Calculated properties

At the TASK level, AgGaS2 (R-3m) (+0.75% shear strain between [11-20] and [1-100]) shows a calculated band gap of 1.8 eV. In experiments on unstrained AgGaS2 (chalcopyrite, I-42d), the band gap is 2.73 eV (300 K). According to HSE06 hybrid DFT, ZrTiSSe₃ (Pm) (+1.5% strain applied along the [001] axis) has a calculated band gap of 0.5 eV. According to revPBE0, CsPbBr₃ (Cmcm) (+1% strain applied along the [100] axis) has a calculated band gap of 4.4 eV. According to DD-RSH-CAM, RbNaCdTe₂ (P2/m) has a calculated band gap of 2.7 eV. According to HSE06 hybrid DFT, Mn₂Pd₃Au₃ (Pmmm) has a calculated band gap of 0.0 eV. According to M06-SX, Pb₂IrO₄ (I4/mmm) has a calculated band gap of 0.0 eV. According to HSE06 hybrid DFT, Na₃PTe₄ (Pmn2₁) has a calculated band gap of 1.7 eV. At the DD-RSH-CAM level, C2H6Zn (P21/c) (on the lattice of C2H6Cd) shows a calculated band gap of 7.3 eV. At the r2SCAN meta-GGA level, Fe₃Co₄ (I4/mmm) shows a calculated band gap of 0.0 eV. According to rVV10, TiTa₂NbS₈ (P2/m) (applied [100]–[001] shear of +3.6%) has a calculated band gap of 0.0 eV. At the HSE06 hybrid DFT level, Ba2VO3 (C2/m) (on the lattice of Sr2VO3) shows a calculated band gap of 1.1 eV.